{"compound": "(112) slab of tetragonal MoSi2 with one Cu atom substituted at the Mo site 1.1 Å below its Si-terminated surface", "method": "rev-vdW-DF2", "remark": "this method missed its lab check on pure metals; metastable, as a structure with a displaced host atom lies lower", "substitution energy (Cu taken from solid Cu, Mo returned to solid Mo) [eV]": 2.28, "segregation energy (from the like site 5.0 Å deep, negative if this site is favored) [eV]": -0.57}
{"compound": "Pt in place of one Rh atom 0.8 Å below the Si-terminated MnP-type RhSi(011) surface", "system": "axes b < a < c", "method": "rev-vdW-DF2", "remark": "this method missed its lab check on pure metals", "substitution energy (Pt taken from solid Pt, Rh returned to solid Rh) [eV]": -0.10, "segregation energy (from the like site 3.3 Å deep, negative if this site is favored) [eV]": -0.22}
{"compound": "Al-terminated RuAl(100) with one Ru atom 1.3 Å below the surface replaced by Nb", "method": "r²SCAN+rVV10 on rescaled rev-vdW-DF2 geometries", "remark": "the same calculation in rev-vdW-DF2 missed its lab check on pure metals", "substitution energy (Nb taken from solid Nb, Ru returned to solid Ru) [eV]": 1.58, "segregation energy (from the like site 4.3 Å deep, negative if this site is favored) [eV]": 1.13}
{"compound": "Mg in place of one Ti atom 4.7 Å below the Si-terminated C54-TiSi2(111) surface", "system": "axes a < b < c", "method": "rev-vdW-DF2", "remark": "this method missed its lab check on pure metals; the clean surface is partly reconstructed", "substitution energy (Mg taken from solid Mg, Ti returned to solid Ti) [eV]": 2.77}
{"compound": "one Cl solute atom at a substitutional site 2.0 Å under the FM Ni(111) surface", "method": "r²SCAN+rVV10 on rescaled rev-vdW-DF2 geometries", "remark": "the same calculation in rev-vdW-DF2 missed its lab check on pure metals", "substitution energy (Cl taken from gaseous HCl minus ½ H2, Ni returned to ferromagnetic solid Ni) [eV]": 3.16, "segregation energy (from the like site 4.0 Å deep, negative if this site is favored) [eV]": -0.05}
{"compound": "substitutional Ge at the Al site 4.4 Å below the Al/Ir-terminated IrAl(110) surface", "method": "r²SCAN+rVV10 on rescaled rev-vdW-DF2 geometries", "remark": "the same calculation in rev-vdW-DF2 missed its lab check on pure metals", "substitution energy (Ge taken from solid Ge, Al returned to solid Al) [eV]": 2.24}
{"compound": "W in place of one Si atom 1.9 Å below the Si-terminated NbSi2(10-12) surface", "method": "BEEF-vdW on rescaled rev-vdW-DF2 geometries", "remark": "the same calculation in rev-vdW-DF2 missed its lab check on pure metals", "substitution energy (W taken from solid W, Si returned to solid Si) [eV]": 2.09, "segregation energy (from the like site 4.1 Å deep, negative if this site is favored) [eV]": -0.32}
{"compound": "Ag_Si in NiSi(111) (Ni/Si-terminated, site depth 2.5 Å)", "system": "indexed with b < a < c", "method": "r²SCAN+rVV10 on rescaled rev-vdW-DF2 geometries", "remark": "the same calculation in rev-vdW-DF2 missed its lab check on pure metals", "substitution energy (Ag taken from solid Ag, Si returned to solid Si) [eV]": 2.03, "segregation energy (from the like site 4.9 Å deep, negative if this site is favored) [eV]": 0.01}
{"compound": "single Ru_Si defect 3.2 Å beneath the Si-terminated Mo3Si(110) surface", "method": "BEEF-vdW on rescaled rev-vdW-DF2 geometries", "remark": "the same calculation in rev-vdW-DF2 missed its lab check on pure metals", "substitution energy (Ru taken from solid Ru, Si returned to solid Si) [eV]": 1.76}
{"compound": "Ru/Si-terminated RuSi(110) (CsCl structure) with one Si atom at a depth of 4.2 Å replaced by Zn", "method": "RPBE on rescaled rev-vdW-DF2 geometries", "remark": "the same calculation in rev-vdW-DF2 missed its lab check on pure metals", "substitution energy (Zn taken from solid Zn, Si returned to solid Si) [eV]": 0.80}
{"compound": "platinum substituted for one aluminum atom 2.7 Å beneath the aluminum-terminated (110) surface of gamma TiAl", "system": "(hkl) based on the 4-atom cell", "method": "r²SCAN+rVV10 on rescaled rev-vdW-DF2 geometries", "remark": "the same calculation in rev-vdW-DF2 missed its lab check on pure metals; the slab may have a lower magnetic state", "substitution energy (Pt taken from solid Pt, Al returned to solid Al) [eV]": -1.28, "segregation energy (from the like site 5.5 Å deep, negative if this site is favored) [eV]": -0.09}
{"compound": "single Br_Si defect 0.4 Å beneath the Si-terminated ZrSi2(021) surface", "system": "axes c < a < b", "method": "RPBE on rescaled rev-vdW-DF2 geometries", "remark": "the same calculation in rev-vdW-DF2 missed its lab check on pure metals", "substitution energy (Br taken from gaseous HBr minus ½ H2, Si returned to solid Si) [eV]": -0.87, "segregation energy (from the like site 5.3 Å deep, negative if this site is favored) [eV]": -3.17}
{"compound": "Mo_Si in CoSi2(110) (Co/Si-terminated, site depth 3.8 Å)", "method": "BEEF-vdW on rescaled rev-vdW-DF2 geometries", "remark": "the same calculation in rev-vdW-DF2 missed its lab check on pure metals", "substitution energy (Mo taken from solid Mo, Si returned to solid Si) [eV]": 0.78}
{"compound": "P_Ni in NiAl(110) (Al/Ni-terminated, site depth 0.2 Å)", "system": "phosphorus relaxes away from the ideal site", "method": "r²SCAN+rVV10 on rescaled rev-vdW-DF2 geometries", "remark": "the same calculation in rev-vdW-DF2 missed its lab check on pure metals", "substitution energy (P taken from gaseous PH3 minus 3/2 H2, Ni returned to ferromagnetic solid Ni) [eV]": 0.18, "segregation energy (from the like site 4.2 Å deep, negative if this site is favored) [eV]": -2.05}
{"compound": "germanium in place of an titanium atom in amorphous Ti42C17N41", "system": "mean across local environments, one per site", "method": "RPBE on r²SCAN geometries", "remark": "not checked against measurements; a learned potential made the glass", "substitution energy (against bulk Ge and bulk Ti) [eV]": 4.38}
{"compound": "Ag in place of one Co atom 1.9 Å below the ferromagnetic Co(0001) surface", "method": "r²SCAN+rVV10 on rescaled rev-vdW-DF2 geometries", "remark": "the same calculation in rev-vdW-DF2 missed its lab check on pure metals", "substitution energy (Ag taken from solid Ag, Co returned to ferromagnetic solid Co) [eV]": 1.87, "segregation energy (from the like site 4.0 Å deep, negative if this site is favored) [eV]": 0.14}
{"compound": "P in place of one Al atom 1.1 Å below the Al-terminated Al3Ti(110) surface", "method": "rev-vdW-DF2", "remark": "this method missed its lab check on pure metals", "substitution energy (P taken from gaseous PH3 minus 3/2 H2, Al returned to solid Al) [eV]": -0.83, "segregation energy (from the like site 4.0 Å deep, negative if this site is favored) [eV]": 0.22}
{"compound": "P substituting for one Mo atom 4.0 Å beneath the stepped Mo(321) surface", "method": "r²SCAN+rVV10 on rescaled rev-vdW-DF2 geometries", "remark": "the same calculation in rev-vdW-DF2 missed its lab check on pure metals", "substitution energy (P taken from gaseous PH3 minus 3/2 H2, Mo returned to solid Mo) [eV]": 0.09}
{"compound": "single substitutional C impurity in the surface plane of Ti(0001)", "system": "carbon relaxes away from the ideal site", "method": "BEEF-vdW on rescaled rev-vdW-DF2 geometries", "remark": "the same calculation in rev-vdW-DF2 missed its lab check on pure metals; magnetic, but relaxed without spin; a whole plane shifted sideways, so it may depend on the slab's size", "substitution energy (C taken from gaseous CH4 minus 2 H2, Ti returned to solid Ti) [eV]": 1.11}
{"compound": "Ti-doped Pd(111) (one substitutional dopant, site 2.3 Å below the surface)", "method": "RPBE on rescaled rev-vdW-DF2 geometries", "remark": "the same calculation in rev-vdW-DF2 missed its lab check on pure metals", "substitution energy (Ti taken from solid Ti, Pd returned to solid Pd) [eV]": -3.46, "segregation energy (from the like site 4.5 Å deep, negative if this site is favored) [eV]": -0.23}
{"compound": "Ni substituting for one Rh atom 0.7 Å beneath the stepped Rh(211) surface", "method": "RPBE on rescaled rev-vdW-DF2 geometries", "remark": "the same calculation in rev-vdW-DF2 missed its lab check on pure metals", "substitution energy (Ni taken from ferromagnetic solid Ni, Rh returned to solid Rh) [eV]": 0.05, "segregation energy (from the like site 4.5 Å deep, negative if this site is favored) [eV]": -0.14}
{"compound": "magnesium in place of an ruthenium atom in amorphous Ru37Ta37N26", "system": "mean across local environments, one per site", "method": "RPBE on r²SCAN geometries", "remark": "not checked against measurements; a learned potential made the glass; only 2 sites gave a value", "substitution energy (against bulk Mg and bulk Ru) [eV]": 0.47}
{"compound": "molybdenum in place of an niobium atom in amorphous NbN", "system": "mean across local environments, one per site", "method": "RPBE on r²SCAN geometries", "remark": "not checked against measurements; a learned potential made the glass", "substitution energy (against bulk Mo and bulk Nb) [eV]": 1.26}
{"compound": "Si-terminated PtSi(011) with one Pt atom 1.0 Å below the surface replaced by P", "system": "indexed with b < a < c, P off-site after relaxation", "method": "BEEF-vdW on rescaled rev-vdW-DF2 geometries", "remark": "the same calculation in rev-vdW-DF2 missed its lab check on pure metals", "substitution energy (P taken from gaseous PH3 minus 3/2 H2, Pt returned to solid Pt) [eV]": 1.24, "segregation energy (from the like site 4.0 Å deep, negative if this site is favored) [eV]": -1.12}
{"compound": "Cu_Si in CoSi(100) (Co/Si-terminated, site depth 0.6 Å)", "method": "r²SCAN+rVV10 on rescaled rev-vdW-DF2 geometries", "remark": "the same calculation in rev-vdW-DF2 missed its lab check on pure metals; the slab may have a lower magnetic state; the clean slab may be magnetic", "substitution energy (Cu taken from solid Cu, Si returned to solid Si) [eV]": 1.75}
{"compound": "Pt-doped Al(111) (one substitutional dopant, site 4.7 Å below the surface)", "method": "RPBE on rescaled rev-vdW-DF2 geometries", "remark": "the same calculation in rev-vdW-DF2 missed its lab check on pure metals; run without spin, though it may be magnetic", "substitution energy (Pt taken from solid Pt, Al returned to solid Al) [eV]": -1.83}
{"compound": "Ni-terminated δ-Ni2Si(100) with Cl substituted for one Ni atom 4.4 Å below the surface", "system": "indexed with b < a < c", "method": "rev-vdW-DF2", "remark": "this method missed its lab check on pure metals; the clean slab may be magnetic; metastable, as a structure with a displaced host atom lies lower", "substitution energy (Cl taken from gaseous HCl minus ½ H2, Ni returned to ferromagnetic solid Ni) [eV]": 4.80}
{"compound": "As_Co in CoAl(110) (Al/Co-terminated, site depth 2.1 Å)", "method": "r²SCAN+rVV10 on rescaled rev-vdW-DF2 geometries", "remark": "the same calculation in rev-vdW-DF2 missed its lab check on pure metals; the slab may have a lower magnetic state; metastable, as a structure with a displaced host atom lies over 1 eV lower", "substitution energy (As taken from gaseous AsH3 minus 3/2 H2, Co returned to ferromagnetic solid Co) [eV]": 1.44, "segregation energy (from the like site 4.1 Å deep, negative if this site is favored) [eV]": -1.22}
{"compound": "Al-doped Ru(10-11) (one substitutional dopant, site 0.3 Å below the surface)", "method": "rev-vdW-DF2", "remark": "this method missed its lab check on pure metals", "substitution energy (Al taken from solid Al, Ru returned to solid Ru) [eV]": -1.57, "segregation energy (from the like site 4.4 Å deep, negative if this site is favored) [eV]": -0.95}
{"compound": "Sn-doped Ta(110) (one substitutional dopant, site 2.2 Å below the surface)", "method": "BEEF-vdW on rescaled rev-vdW-DF2 geometries", "remark": "the same calculation in rev-vdW-DF2 missed its lab check on pure metals", "substitution energy (Sn taken from solid α-Sn, Ta returned to solid Ta) [eV]": 0.46, "segregation energy (from the like site 4.6 Å deep, negative if this site is favored) [eV]": 0.52}
{"compound": "As-doped Cu(110) (one substitutional dopant, site 3.7 Å below the surface)", "method": "r²SCAN+rVV10 on rescaled rev-vdW-DF2 geometries", "remark": "the same calculation in rev-vdW-DF2 missed its lab check on pure metals", "substitution energy (As taken from gaseous AsH3 minus 3/2 H2, Cu returned to solid Cu) [eV]": -0.32}
{"compound": "As-doped Nb(110) (one substitutional dopant, site 2.2 Å below the surface)", "method": "RPBE on rescaled rev-vdW-DF2 geometries", "remark": "the same calculation in rev-vdW-DF2 missed its lab check on pure metals", "substitution energy (As taken from gaseous AsH3 minus 3/2 H2, Nb returned to solid Nb) [eV]": -0.80, "segregation energy (from the like site 4.6 Å deep, negative if this site is favored) [eV]": 0.51}